First-principles data

At the SevenNet-0 (machine-learned potential) level, Ge1 O8 Si3 (Pmmm, orthorhombic) shows an energy of formation of -2.37 eV per atom.

At the r2SCAN level, Mn1 O3 Sb1 (C2/m, monoclinic) shows a net moment of 0.80 μB per atom.